Calculated properties

[r2SCAN meta-GGA] Bi0.25Y0.75F3 [Pnma], random solid solution: average Y–F nearest-neighbor distance = 2.33 Å, average Bi–F nearest-neighbor distance = 2.40 Å
[r2SCAN+rVV10] PbS0.511Se0.489 [Fm-3m], random solid solution: average Pb–Se nearest-neighbor distance = 3.05 Å, average Pb–S nearest-neighbor distance = 2.99 Å